With r2SCAN ΔSCF on r2SCAN+rVV10 geometries, we obtain for an O atom (in CH3O3S; bonded to S, and to Hf of the surface; one of 2 alike) of reacted MeSO3H (split into CH3O3S (on Hf) and H (on O)) on monoclinic HfO2(-111) hydroxylated to 2.3 bridged and 2.3 terminal OH groups/nm² (coverage 0.76 per nm²) (remark: not checked against measurements; other products may be lower) a core-level shift (CLS) of O 1s with respect to O bound to S in the free methanesulfonic acid molecule of -1.47 eV, an initial-state part of the O 1s shift (relative to O bonded to S in gaseous MeSO3H) of 0.20 eV and a final-state (screening) part of the O 1s shift (relative to O bonded to S in gaseous MeSO3H) of -1.67 eV. Calculations on gas-phase negative ion formation via e⁻ + GeF(NH2) → Ge(NH2) + F⁻ with CCSD(T)//ωB97X-D3(BJ) (remark: not checked against measurements) yield a thermochemical onset at 0 K of 2.18 eV. With ωB97M(2) with measured sublimation enthalpies and rev-vdW-DF2's formation energy of the solid, we obtain for the reaction Ta(N(CH3)2)5(g) + 2 SiH3N(CH3)2(g) → TaSi2(s) + 2 CH3NCH2(g) + 5 HCN(g) + 13/2 H2(g) + 5 CH4(g) (remark: the same calculation in ωB97M-V missed its lab check) a reaction enthalpy at 298 K of 6.53 eV. Calculations on the reaction MoCl5 → MoCl4* + Cl* at a full inhibitor layer of (dimethylamino)trimethylsilane (bound by SiMe3(NMe2) + H* → SiC3H9* + C2H7N; 3.0 per nm²), less one molecule per cell, on hydroxylated monoclinic ZrO2(-111) with 4.5 bridging OH nm⁻² (1.33 nm² cell, gas at 10 Pa) with transition-state theory on r2SCAN+rVV10 (remark: not checked against measurements; other bonds change too; the product can fall back, so it assumes a further step that takes 1 s; with estimated vibrations) yield a log10 of net reaction events per site per second at 250 °C, disregarding competing reactions of -0.6, a log10 of net reaction events per site per second at 400 °C, disregarding competing reactions of -0.7 and a log10 of net reaction events per site per second at 550 °C, disregarding competing reactions of -2.9.